Mo(110), with half a layer of O in threefold hollows (2×1), surface Mo atom (bonded to O and 10 Mo, and to C of the adsorbate; 1.1 Å below the adsorbate-free surface's top heavy atom; one of 2 alike) beside reacted AlMe2Cl (split into CH3AlCl (on Mo and O) and CH3 (on Mo)), coverage 0.89 per nm² by r2SCAN on r2SCAN+rVV10 geometries (remark: other products may be lower) -> Bader atomic charge q(Mo) in the electronic ground state 0.37 e, q_Bader(Mo) with the core hole (hole charge included) -0.05 e